ordered Ga0.75Al0.25N [P-43m], [001] axis strained uniaxially by +0.8% by GGA-PBEsol => cell volume per atom 11.2 A^3/atom
intermetallic Sr2AuCu [R3m] by GGA-PBEsol => lowest zone-center optical phonon frequency (negative if imaginary) 75.13 1/cm, e-ph resistivity at 300 K (I ∥ ab) 13.81 micro-ohm cm, c-axis ρe-ph at 300 K 14.29 micro-ohm cm, λ 0.173, electron mean free path at 300 K 15.63 nm
strontium scandium oxide (Sr3Sc2O6) [I4/mmm] by GGA-PBEsol => hole eff. mass (directional harmonic avg.) 1.253 m0, Voigt–Reuss–Hill shear modulus 52.37 GPa, E_VRH 135.9 GPa, C11 171.9 GPa, C12 110.7 GPa
Cs2MgI3Br [Immm] by GGA-PBEsol => isotropic aggregate VS 1.150 km s⁻¹, Debye temperature derived from elastic moduli 110.7 K